Q: What does ωB97M-V/SMD//B3LYP-D4 give for the second intermediate in the aqueous cleavage of the Ge-Ge bond of Ge(OH)3-GeH3 (a cluster model of germanium) by HF2⁻ with NH4⁺ (3 further explicit waters, etchant at 1 mol/L, its parts already together, associative path; at this point: with the bond broken and a new group on the center)?
A: The intrinsic atomic orbital (IAO) charge on the Ge center is 1.84 e, the q_IAO(leaving Ge) is -0.37 e and the WBI(Ge–F, new bond) is 0.63.